Calculations on a surface Zr atom (bonded to 6 O, and to N of the adsorbate; 1.3 Å below the adsorbate-free surface's top heavy atom; one of 2 alike) beside reacted SiMe3(NHSiMe3) (split into C3H9Si (on O) and C3H10NSi (on Zr)) on clean (-111)-oriented monoclinic ZrO$_2$ surface (adsorbate coverage of 0.75 per nm²) with HSE06 ΔSCF on r2SCAN+rVV10 geometries (remark: its lab check passed, but had no case like this; its calibration, in a metal, may not carry over; other products may be lower; less sure for a transition metal in a compound) yield a BE(Zr 3d5/2) relative to E$_{vac}$ of the surface prior to adsorption (single-line experimental calibration) of 186.71 eV.